First-principles data

With HISS, we obtain for CdRhNiTl in F-43m (remark: without LO-TO splitting) a top zone-centre optical mode of 179 cm^-1.
With DFT (PBEsol), we obtain for MgCdZn2O4 in Cmmm (+1.5% shear strain between [010] and [001]) (remark: without LO-TO splitting) a top zone-centre optical mode of 541 cm^-1.
Calculations on MgRuGa in Pmmm (+2.4% biaxial strain in the (100) plane, other dimensions held) with HSE06 hybrid DFT (remark: without LO-TO splitting) yield a top zone-centre optical mode of 280 cm^-1.
With DFT (PBEsol), we obtain for Sn3ZnO4 in Pm (remark: without LO-TO splitting) a top zone-centre optical mode of 560 cm^-1.
With HSE06 hybrid DFT, we obtain for NaLi2MoF6 in R-3 (remark: without LO-TO splitting) a top zone-centre optical mode of 533 cm^-1.
With MACE-MPA-0 (machine-learned potential), we obtain for HfNiGa in I4mm (remark: without LO-TO splitting) a top zone-centre optical mode of 189 cm^-1.
Calculations on BaPbWO6 in P312 with PET-MAD-S 1.6 (machine-learned potential) (remark: without LO-TO splitting) yield a top zone-centre optical mode of 767 cm^-1.
Calculations on Zn2SeTe in P3m1 with SG4 (remark: without LO-TO splitting) yield a top zone-centre optical mode of 227 cm^-1.
With HISS, we obtain for ScNb2Mg in P4/mmm (remark: without LO-TO splitting) a top zone-centre optical mode of 327 cm^-1.
With DFT (PBEsol), we obtain for Zr5In in Cmmm (remark: without LO-TO splitting) a top zone-centre optical mode of 185 cm^-1.
With r2SCAN+D3(BJ), we obtain for Cd2GeSiN4 in I-4 (remark: without LO-TO splitting) a top zone-centre optical mode of 868 cm^-1.
With HSE06 hybrid DFT, we obtain for SrFeCoSi2 in I-4m2 (+2.25% biaxial strain in the (001) plane, other dimensions held) (remark: without LO-TO splitting) a top zone-centre optical mode of 404 cm^-1.